BaCaTc2O6 (space group R3)
functional: r²SCAN
total magnetic moment per atom: 0.00 μB/atom

corundum-type gallium oxide
functional: r2SCAN+rVV10
total magnetic moment per atom: 0.00 μB/atom

InGa3O6 (space group R3)
functional: r²SCAN
total magnetic moment per atom: 0.00 μB/atom

SrAuSnF7 (space group Pc)
functional: r²SCAN
total magnetic moment per atom: 0.00 μB/atom

cubic Co5Ni3 (space group Pm-3m)
functional: r²SCAN
total magnetic moment per atom: 1.43 μB/atom

orthorhombic SrCu3O3 (space group Amm2)
functional: r²SCAN
remark: the magnetic order is undecided
total magnetic moment per atom: 0.14 μB/atom

orthorhombic La2CuTiO6 (space group Pca21)
functional: HSE06
total magnetic moment per atom: 0.00 μB/atom

tetragonal SrAl2Ge2 (space group I4/mmm)
functional: r²SCAN
total magnetic moment per atom: 0.00 μB/atom

Sc2Au3P4 (space group P21/c)
functional: r2SCAN+rVV10
total magnetic moment per atom: 0.00 μB/atom

triclinic FeZrO4 (space group P1)
functional: r2SCAN+U
total magnetic moment per atom: 0.00 μB/atom

Ta3Pt4C (space group P21/m)
functional: r²SCAN
total magnetic moment per atom: 0.00 μB/atom

tetragonal Li2Al3AsS4 (space group I-4m2)
functional: r²SCAN
total magnetic moment per atom: 0.00 μB/atom

orthorhombic Fe6CoRh5 (space group Immm)
functional: r²SCAN
total magnetic moment per atom: 2.23 μB/atom

trigonal Na3Nb2Se6 (space group P-31m)
functional: r2SCAN+rVV10
total magnetic moment per atom: 0.09 μB/atom

monoclinic CrWO4 (space group C2/m)
functional: r2SCANh
total magnetic moment per atom: 0.00 μB/atom

CsCuF4 (space group I4/mcm)
functional: r2SCAN+U
total magnetic moment per atom: 0.00 μB/atom